- amorphous InGaZnO4, O atom (neighbours Ga at 1.91 Å (which has 4 O), Ga at 1.94 Å (4 O), In at 2.20 Å (5 O), Zn at 2.24 Å (4 O); 3.59 Å from the defect) at an O vacancy (charge 0; the missing O was bonded to 1 In, 1 Ga and 2 Zn; nearest metals Ga at 1.7 Å, Zn at 1.8 Å, Zn at 2.3 Å, In at 2.4 Å and Zn at 3.2 Å): HSE06 on r²SCAN geometries (remark: such values missed their lab check; a learned potential made the glass) ¹⁷O quadrupolar coupling constant C_Q 3.27 MHz, EFG tensor asymmetry 0.83
- α-cristobalite SiO2(101) with 4.9 single silanols per nm², reaction O-MoCl4* + SiH4 → O-MoHCl3* + SiH3Cl (ligand swap with a co-reactant; following O-H* + MoCl5 → O-MoCl4* + HCl; the grafted Mo is bonded to one O of the surface), 1.63 nm² cell: r²SCAN+rVV10 (remark: not checked against measurements) energy of adsorption before reaction, with negative values for bound states -0.16 eV, E_rxn (separated products vs. separated reactants) 0.13 eV, E(adsorbed products) − E(separated reactants), before desorption -0.35 eV, energy cost of desorbing the gaseous product from the surface 0.48 eV